DFT results

* YFe₂SiB (I4mm): DFT (r2SCAN) net moment 0.00 μB per atom
* ZnGaON (P1): DFT (r2SCAN) volume 11.7 Å³ per atom